Simulation summary

Compound, Space group, Case, Functional, Remark, Result, experiment
AuBaGe, P-6m2, -, SCAN, -, formation energy -0.83 eV/atom, -
GaZr4GeC2, P-6m2, using the Zr4GaSnC2 cell parameters, r2SCAN, -, density of states within about 0.2 eV of the Fermi level 0.352 states/eV per atom, -
NbTaBaO6, Cm, -, r2SCAN, without LO-TO splitting, highest zone-center phonon 850 cm-1, -
O1-NiO2, P-3m1, +1.2% [1-100]/[0001] shear strain, HSE06+D3, -, calculated smallest direct gap 2.843 eV; energy relative to the unstrained cell 0.047 meV/atom; shear stress -0.015 GPa, -
Pt2TaS3Se3, Cm, -, HISS, -, calculated band gap 0.00 eV, -
TiNbRu3Al, Amm2, -, r2SCAN, -, "density of states within about 0.2 eV of the Fermi level 0.176 states/eV per atom; Drude plasma energy (mean over directions) 3.049 eV; resistivity times mean free path, ρλ (mean over directions) 30.45 10⁻¹⁶ Ω m²", -
orthorhombic MgSiN2, Pna2_1, ε_biax = +0.8% in the (001) plane, HSE06+BSE, -, refractive index at 589 nm with excitons 2.151, -
ZrWN2, P-6, -, PET-MAD-S 1.6 (machine-learned potential), -, formation energy -1.08 eV/atom, -
Al2Pt2AgLa, Cccm, -, r²SCAN+SOC, -, volume 18.8 Å³/atom, -
ScSb3Se2Te4, Pm, -, rVV10, -, volume 31.6 Å³/atom, -
TiSe, P6_3/mmc, uniaxial [0001] strain of +1%, HSE06, -, calculated band gap 0.00 eV, -
CrB-type TaB, -, +4.5% [100]/[010] shear strain, r2SCAN, -, density of states within about 0.2 eV of the Fermi level 0.197 states/eV per atom; mean Fermi velocity 6.846 10⁵ m/s; energy relative to the unstrained cell 17.64 meV/atom; shear stress 11.25 GPa, -
Al2Mn2SiGe, Imma, -, PBEsol, -, bulk modulus 145 GPa, -
Rh2La2Sb, Immm, -, PBEsol+DMFT, -, largest lasting moment of a d shell in the paramagnet 0.045 μB; largest instantaneous moment of a d shell 1.180 μB; mass enhancement of the quasiparticles 1.062, -
CsK2InCl6, R3, +2% biaxial strain in the (0001) plane, SG4, -, calculated band gap 3.82 eV, -
PdPtS2, Pmmm, -, PBEsol, -, bulk modulus 129 GPa, -
Al4Hf2La, I4/mmm, -, MACE-MPA-0 (machine-learned potential), -, lowest optical phonon at the zone centre (negative if imaginary) 61.42 cm⁻¹, -
CuAu-ordered InAgSe2, -, -, HSE06, -, calculated band gap 0.75 eV, "InAgSe2 (chalcopyrite, I-42d): band gap = 1.24 eV (300 K)"
Ga2ScLa2, Immm, -, r²SCAN+SOC, -, density of states within about 0.2 eV of the Fermi level 0.919 states/eV per atom, -
Ga2NP, P3m1, -, PBEsol+D3(BJ), -, volume 15.6 Å³/atom, -
Na2CdSnTe4, I-4, -, r2SCAN, -, volume 38.4 Å³/atom, -
Cd4ZnBeSe6, Cm, -, r²SCAN+SOC, -, volume 25.4 Å³/atom, -
LaGe2, R-3m, -, r2SCAN, -, "resistivity times mean free path, ρλ (in the basal plane) 13.72 10⁻¹⁶ Ω m²; resistivity times mean free path, ρλ (along c) 25.03 10⁻¹⁶ Ω m²", -
TiZrS4, P-3m1, ε_biax = -0.75% in the (0001) plane, r²SCAN+D3(BJ), -, "energy relative to the unstrained cell 1.477 meV/atom; mean in-plane stress, positive in tension -1.346 GPa", -